{"formula": "I in place of one Ti atom in the top plane of the Si/Ti-terminated C54-TiSi2(131) surface", "case": "a < b < c setting, I relaxes off-site", "xc": "RPBE on rescaled rev-vdW-DF2 geometries", "remark": "the same calculation in rev-vdW-DF2 missed its lab check on pure metals; metastable, as the impurity lies lower away from the site", "ΔE for host + HI(g) → host with I replacing one Ti + ½ H2(g) + Ti(s) [eV]": 0.64}
{"formula": "NiSi(010) slab with one As atom substituted at the Si site 5.0 Å below its Ni/Si-terminated surface", "case": "lattice constants ordered b < a < c", "xc": "r²SCAN+rVV10 on rescaled rev-vdW-DF2 geometries", "remark": "the same calculation in rev-vdW-DF2 missed its lab check on pure metals", "substitution energy of As for Si (As referenced to gas-phase AsH3 minus 3/2 H2, Si to solid Si) [eV]": 0.06}
{"formula": "CoSi(100) slab with one W atom substituted at the Si site 0.6 Å below its Co/Si-terminated surface", "xc": "r²SCAN+rVV10 on rescaled rev-vdW-DF2 geometries", "remark": "the same calculation in rev-vdW-DF2 missed its lab check on pure metals; the slab may have a lower magnetic state; the clean slab may be magnetic", "energy to replace one silicon atom with tungsten using the elemental solids as reservoirs [eV]": 1.93}
{"formula": "Ge in place of one Ir atom in the top plane of the Ir(100) surface", "xc": "rev-vdW-DF2", "remark": "this method missed its lab check on pure metals; the real surface reconstructs, unlike this one", "energy to replace one iridium atom with germanium using the elemental solids as reservoirs [eV]": -1.19, "energy of the impurity at this site relative to the same kind of site 3.8 Å deep (negative means more stable here) [eV]": -1.79}
{"formula": "As_Mo in MoSi2(112) (tetragonal, Si-terminated, site depth 1.1 Å)", "case": "optimized geometry has As off its nominal site", "xc": "RPBE on rescaled rev-vdW-DF2 geometries", "remark": "the same calculation in rev-vdW-DF2 missed its lab check on pure metals; metastable, as the impurity lies lower away from the site", "substitution energy of As for Mo (As referenced to gas-phase AsH3 minus 3/2 H2, Mo to solid Mo) [eV]": 1.94, "energy of the impurity at this site relative to the same kind of site 5.0 Å deep (negative means more stable here) [eV]": -2.48}
{"formula": "As substituting for one Mo atom at a depth of 1.4 Å in Mo(100)", "xc": "RPBE on rescaled rev-vdW-DF2 geometries", "remark": "the same calculation in rev-vdW-DF2 missed its lab check on pure metals", "substitution energy of As for Mo (As referenced to gas-phase AsH3 minus 3/2 H2, Mo to solid Mo) [eV]": 0.24, "energy of the impurity at this site relative to the same kind of site 4.6 Å deep (negative means more stable here) [eV]": -0.23}
{"formula": "C in place of one Ir atom 0.8 Å below the Si-terminated IrSi(011) surface", "case": "axes b < a < c, C relaxes off the site", "xc": "BEEF-vdW on rescaled rev-vdW-DF2 geometries", "remark": "the same calculation in rev-vdW-DF2 missed its lab check on pure metals", "substitutional defect formation energy (μ_C from gaseous CH4 minus 2 H2, μ_Ir from bulk solid Ir) [eV]": 4.12}
{"formula": "Cl in place of one Co atom 2.1 Å below the Al/Co-terminated CoAl(110) surface", "case": "Cl relaxes off the site", "xc": "BEEF-vdW on rescaled rev-vdW-DF2 geometries", "remark": "the same calculation in rev-vdW-DF2 missed its lab check on pure metals", "substitution energy with Cl referenced to HCl(g) − ½ H2(g) and Co to ferromagnetic bulk Co [eV]": 3.97, "energy of the impurity at this site relative to the same kind of site 4.1 Å deep (negative means more stable here) [eV]": -1.23}
{"formula": "stepped Ru(10-15) with one Ru atom at a depth of 3.9 Å replaced by Ni", "xc": "r²SCAN+rVV10 on rescaled rev-vdW-DF2 geometries", "remark": "the same calculation in rev-vdW-DF2 missed its lab check on pure metals", "formation energy of substitutional Ni with respect to elemental solid Ru and ferromagnetic bulk Ni [eV]": 0.43}
{"formula": "Rh_Zr substitutional defect in amorphous Zr41Si11N48", "case": "averaged over the different sites", "xc": "r2SCAN meta-GGA", "remark": "not checked against measurements; a learned potential made the glass", "substitutional formation energy referenced to bulk Rh and bulk Zr [eV]": 2.80}
{"formula": "Ru in place of one Si atom 0.4 Å below the Si-terminated ZrSi2(021) surface", "case": "axes c < a < b, Ru relaxes off the site", "xc": "r²SCAN+rVV10 on rescaled rev-vdW-DF2 geometries", "remark": "the same calculation in rev-vdW-DF2 missed its lab check on pure metals", "energy to replace one silicon atom with ruthenium using the elemental solids as reservoirs [eV]": -0.50, "energy of the impurity at this site relative to the same kind of site 5.3 Å deep (negative means more stable here) [eV]": -1.46}
{"formula": "Ti5Si3(0001) slab with one W atom substituted at the Ti site 0.2 Å below its Si/Ti-terminated surface", "xc": "rev-vdW-DF2", "remark": "this method missed its lab check on pure metals", "energy to replace one titanium atom with tungsten using the elemental solids as reservoirs [eV]": 0.99, "energy of the impurity at this site relative to the same kind of site 5.1 Å deep (negative means more stable here) [eV]": -0.04}